crystal; symmetry; functional; result
AgMnF₄; P2₁/c; r2SCAN+U; "rms displacement at 298 K (Ag, a) 0.184 Å; rms displacement at 298 K (Ag, b) 0.172 Å; rms displacement at 298 K (Ag, c) 0.153 Å; rms displacement at 298 K (Mn, a) 0.103 Å; rms displacement at 298 K (Mn, b) 0.089 Å; rms displacement at 298 K (Mn, c) 0.094 Å"
KCrSnS₄; Pm; r2SCAN; "rms displacement at 298 K (Sn, a) 0.082 Å; rms displacement at 298 K (Sn, b) 0.077 Å; rms displacement at 298 K (Sn, c) 0.124 Å; rms displacement at 298 K (S, a) 0.091 Å; rms displacement at 298 K (S, b) 0.089 Å; rms displacement at 298 K (S, c) 0.110 Å"
clinopyroxene SrMnGe₂O₆; -; r2SCAN+U; "rms displacement at 298 K (Sr, a) 0.100 Å; rms displacement at 298 K (Sr, b) 0.078 Å; rms displacement at 298 K (Sr, c) 0.085 Å; rms displacement at 298 K (Mn, a) 0.084 Å; rms displacement at 298 K (Mn, b) 0.081 Å; rms displacement at 298 K (Mn, c) 0.077 Å"
Al₅P₃S₃; Pmm2; r2SCAN; "rms displacement at 298 K (S, a) 0.107 Å; rms displacement at 298 K (S, b) 0.094 Å; rms displacement at 298 K (S, c) 0.096 Å"
BaSrVS₄; P2₁/m; r2SCAN+rVV10; "rms displacement at 298 K (Ba, a) 0.127 Å; rms displacement at 298 K (Ba, b) 0.123 Å; rms displacement at 298 K (Ba, c) 0.099 Å; rms displacement at 298 K (Sr, a) 0.115 Å; rms displacement at 298 K (Sr, b) 0.162 Å; rms displacement at 298 K (Sr, c) 0.103 Å"
ordered Mg₀.₂₅Cd₀.₅Zn₀.₂₅Se; I4̄; r2SCAN+rVV10; "rms displacement at 298 K (Se, c) 0.115 Å; rms displacement at 298 K (Se, perpendicular to c) 0.115 Å"
MnTa₂S₆; C2/m; r2SCAN+rVV10; "rms displacement at 298 K (S, a) 0.101 Å; rms displacement at 298 K (S, b) 0.085 Å; rms displacement at 298 K (S, c) 0.088 Å"
YWN₃; C2/c; r2SCAN; "rms displacement at 298 K (Y, a) 0.085 Å; rms displacement at 298 K (Y, b) 0.075 Å; rms displacement at 298 K (Y, c) 0.075 Å; rms displacement at 298 K (W, a) 0.062 Å; rms displacement at 298 K (W, b) 0.071 Å; rms displacement at 298 K (W, c) 0.063 Å"
CaVSi2O6; C2/c; r2SCAN+U; "rms displacement at 298 K (Si, a) 0.061 Å; rms displacement at 298 K (Si, b) 0.065 Å; rms displacement at 298 K (Si, c) 0.061 Å; rms displacement at 298 K (O, a) 0.079 Å; rms displacement at 298 K (O, b) 0.084 Å; rms displacement at 298 K (O, c) 0.079 Å"
KFe(SO₄)₂·H₂O; P2₁/m; r2SCAN+U; "rms displacement at 298 K (H, a) 0.246 Å; rms displacement at 298 K (H, b) 0.261 Å; rms displacement at 298 K (H, c) 0.196 Å; rms displacement at 298 K (S, a) 0.099 Å; rms displacement at 298 K (S, b) 0.084 Å; rms displacement at 298 K (S, c) 0.114 Å"
CaCu5-type LaCu₅; -; r2SCAN; "rms displacement at 298 K (La, c) 0.121 Å; rms displacement at 298 K (La, perpendicular to c) 0.089 Å; rms displacement at 298 K (Cu, c) 0.086 Å; rms displacement at 298 K (Cu, perpendicular to c) 0.099 Å"
Ta2Co2GaSb; I-42d; r2SCAN; "rms displacement at 298 K (Ta, c) 0.055 Å; rms displacement at 298 K (Ta, perpendicular to c) 0.055 Å; rms displacement at 298 K (Co, c) 0.057 Å; rms displacement at 298 K (Co, perpendicular to c) 0.057 Å; rms displacement at 298 K (Ga, c) 0.062 Å; rms displacement at 298 K (Ga, perpendicular to c) 0.066 Å"
Ba₂YAg₅S₆; C2/m; r2SCAN; "rms displacement at 298 K (Ag, a) 0.159 Å; rms displacement at 298 K (Ag, b) 0.160 Å; rms displacement at 298 K (Ag, c) 0.126 Å; rms displacement at 298 K (Ba, a) 0.107 Å; rms displacement at 298 K (Ba, b) 0.095 Å; rms displacement at 298 K (Ba, c) 0.110 Å"
YMnGe; Pnma; r2SCAN; "rms displacement at 298 K (Y, a) 0.075 Å; rms displacement at 298 K (Y, b) 0.077 Å; rms displacement at 298 K (Y, c) 0.076 Å; rms displacement at 298 K (Mn, a) 0.087 Å; rms displacement at 298 K (Mn, b) 0.086 Å; rms displacement at 298 K (Mn, c) 0.086 Å"
ZnSiAsP; I212121; r2SCAN; "rms displacement at 298 K (Zn, a) 0.097 Å; rms displacement at 298 K (Zn, b) 0.095 Å; rms displacement at 298 K (Zn, c) 0.098 Å; rms displacement at 298 K (Si, a) 0.080 Å; rms displacement at 298 K (Si, b) 0.080 Å; rms displacement at 298 K (Si, c) 0.077 Å"
CuRhGeS₄; Imma; r2SCAN; "rms displacement at 298 K (Cu, a) 0.094 Å; rms displacement at 298 K (Cu, b) 0.097 Å; rms displacement at 298 K (Cu, c) 0.096 Å; rms displacement at 298 K (Rh, a) 0.061 Å; rms displacement at 298 K (Rh, b) 0.058 Å; rms displacement at 298 K (Rh, c) 0.058 Å"
Co2TeO6; P42/mnm; r2SCAN+U; "rms displacement at 298 K (Co, c) 0.043 Å; rms displacement at 298 K (Co, perpendicular to c) 0.048 Å; rms displacement at 298 K (Te, c) 0.040 Å; rms displacement at 298 K (Te, perpendicular to c) 0.044 Å; rms displacement at 298 K (O, c) 0.055 Å; rms displacement at 298 K (O, perpendicular to c) 0.072 Å"
LiNdTiO₄; P4/nmm; r2SCAN; "rms displacement at 298 K (O, c) 0.091 Å; rms displacement at 298 K (O, perpendicular to c) 0.086 Å"
SrGe₂P₂; P4₂mc; r2SCAN; "rms displacement at 298 K (Sr, c) 0.121 Å; rms displacement at 298 K (Sr, perpendicular to c) 0.126 Å; rms displacement at 298 K (Ge, c) 0.090 Å; rms displacement at 298 K (Ge, perpendicular to c) 0.089 Å; rms displacement at 298 K (P, c) 0.110 Å; rms displacement at 298 K (P, perpendicular to c) 0.096 Å"
pseudowollastonite-type SrGeO3; C2/c; r2SCAN; "rms displacement at 298 K (O, a) 0.106 Å; rms displacement at 298 K (O, b) 0.106 Å; rms displacement at 298 K (O, c) 0.099 Å"
K₃Zn(NO₃)Cl₄; Pnma; r2SCAN; "rms displacement at 298 K (N, a) 0.141 Å; rms displacement at 298 K (N, b) 0.160 Å; rms displacement at 298 K (N, c) 0.145 Å; rms displacement at 298 K (Cl, a) 0.202 Å; rms displacement at 298 K (Cl, b) 0.188 Å; rms displacement at 298 K (Cl, c) 0.177 Å"
Na₃RhH₆; Pnma; r2SCAN; "rms displacement at 298 K (H, a) 0.185 Å; rms displacement at 298 K (H, b) 0.206 Å; rms displacement at 298 K (H, c) 0.194 Å"
norbergite-type Fe₃BO₆; -; r2SCAN+U; "rms displacement at 298 K (Fe, a) 0.063 Å; rms displacement at 298 K (Fe, b) 0.063 Å; rms displacement at 298 K (Fe, c) 0.066 Å; rms displacement at 298 K (B, a) 0.067 Å; rms displacement at 298 K (B, b) 0.066 Å; rms displacement at 298 K (B, c) 0.058 Å"
Li2SnTeO6; Pnn2; r2SCAN; "rms displacement at 298 K (Li, a) 0.114 Å; rms displacement at 298 K (Li, b) 0.146 Å; rms displacement at 298 K (Li, c) 0.136 Å; rms displacement at 298 K (Sn, a) 0.071 Å; rms displacement at 298 K (Sn, b) 0.056 Å; rms displacement at 298 K (Sn, c) 0.061 Å"
SmVO₄ (samarium vanadate); I4₁/amd; r2SCAN; "rms displacement at 298 K (Sm, c) 0.062 Å; rms displacement at 298 K (Sm, perpendicular to c) 0.073 Å; rms displacement at 298 K (V, c) 0.059 Å; rms displacement at 298 K (V, perpendicular to c) 0.073 Å; rms displacement at 298 K (O, c) 0.085 Å; rms displacement at 298 K (O, perpendicular to c) 0.103 Å"
Ca₂LaInTe₄; P2/m; r2SCAN+rVV10; "rms displacement at 298 K (In, a) 0.131 Å; rms displacement at 298 K (In, b) 0.141 Å; rms displacement at 298 K (In, c) 0.128 Å; rms displacement at 298 K (Te, a) 0.115 Å; rms displacement at 298 K (Te, b) 0.107 Å; rms displacement at 298 K (Te, c) 0.114 Å"
ordered Rb₀.₅K₀.₅TlO; Cm; r2SCAN; "rms displacement at 298 K (Tl, a) 0.138 Å; rms displacement at 298 K (Tl, b) 0.124 Å; rms displacement at 298 K (Tl, c) 0.130 Å; rms displacement at 298 K (O, a) 0.157 Å; rms displacement at 298 K (O, b) 0.125 Å; rms displacement at 298 K (O, c) 0.123 Å"
orthorhombic barium metasilicate; -; r2SCAN; "rms displacement at 298 K (Ba, a) 0.091 Å; rms displacement at 298 K (Ba, b) 0.102 Å; rms displacement at 298 K (Ba, c) 0.111 Å; rms displacement at 298 K (Si, a) 0.075 Å; rms displacement at 298 K (Si, b) 0.085 Å; rms displacement at 298 K (Si, c) 0.086 Å"
In2SiSeS2; P-1; r2SCAN+rVV10; "rms displacement at 298 K (In, a) 0.238 Å; rms displacement at 298 K (In, b) 0.227 Å; rms displacement at 298 K (In, c) 0.274 Å; rms displacement at 298 K (Si, a) 0.147 Å; rms displacement at 298 K (Si, b) 0.132 Å; rms displacement at 298 K (Si, c) 0.127 Å"
CoSb₂O₄; P4₂/m; r2SCAN+U; "rms displacement at 298 K (Co, c) 0.079 Å; rms displacement at 298 K (Co, perpendicular to c) 0.104 Å; rms displacement at 298 K (Sb, c) 0.098 Å; rms displacement at 298 K (Sb, perpendicular to c) 0.107 Å; rms displacement at 298 K (O, c) 0.094 Å; rms displacement at 298 K (O, perpendicular to c) 0.131 Å"
Ca₂Ga₂O₂Se₃; P3̄m1; r2SCAN+rVV10; "rms displacement at 298 K (Ca, c) 0.104 Å; rms displacement at 298 K (Ca, perpendicular to c) 0.088 Å; rms displacement at 298 K (Ga, c) 0.100 Å; rms displacement at 298 K (Ga, perpendicular to c) 0.097 Å; rms displacement at 298 K (O, c) 0.100 Å; rms displacement at 298 K (O, perpendicular to c) 0.106 Å"
BaIBr (barium bromoiodide); Pnma; r2SCAN+rVV10; "rms displacement at 298 K (Br, a) 0.128 Å; rms displacement at 298 K (Br, b) 0.127 Å; rms displacement at 298 K (Br, c) 0.122 Å"